Computed values

r2SCAN on HSE06 geometries gives the Si$_\text{Hf}$–W$_\text{Hf}$ center in ordered Hf$_{0.5}$Zr$_{0.5}$O$_{2}$ (Pc) (polar orthorhombic phase, Hf and Zr in alternate (001) planes, charge 0, spin 1, about C1 symmetry, nucleus: Zr with 7 O at 2.11 to 2.30 Å, 3.36 Å from the atom with the most spin) (remark: not checked against measurements) a ⁹¹Zr nuclear quadrupole coupling constant (NQCC) of -40.5 MHz.
HSE06 predicts that the Cl$_\text{O}$–F$_\text{O}$ center in monoclinic zirconium(IV) oxide (P2$_{1}$/c) (charge -1, spin 1/2, on the O site with 3 Zr at a mean 2.09 Å and the O site with 3 Zr at a mean 2.09 Å, about C1 symmetry, nucleus: Zr with 7 O at 2.06 to 2.26 Å, 3.19 Å from the atom with the most spin) (remark: not checked against measurements; this charge is never the stable one) has a ⁹¹Zr nuclear quadrupole coupling constant (NQCC) of -11.6 MHz and an asymmetry parameter η of 0.61.
HSE06 gives Al on Si's site next to N on O's site in ZrSiO4 (I41/amd) (charge +3, spin 1/2, about C1 symmetry, nucleus: Zr with 8 O at 2.02 to 2.44 Å, 3.31 Å from the atom with the most spin) a ⁹¹Zr nuclear quadrupole coupling constant (NQCC) of -37.6 MHz, an asymmetry parameter η of 0.54, a Voronoi atomic spin population ρ of 0.016 electrons, a s-projected spin magnetization within the atom's PAW sphere of 0.002 electrons, a p-orbital spin population in the atom's PAW sphere of 0.002 electrons and a d contribution to the site's PAW-sphere spin magnetisation of 0.008 electrons.
DD-PBE0 on HSE06 geometries gives Sr on Hf's site next to Zr on Hf's site in monoclinic HfO2 (P21/c) (charge -1, spin 1/2, about C1 symmetry, nucleus: Zr with 7 O at 1.94 to 2.29 Å, part of the defect, 3.84 Å from the atom with the most spin) a ⁹¹Zr nuclear quadrupole coupling constant (NQCC) of 36.9 MHz and a Voronoi atomic spin population ρ of 0.000 electrons.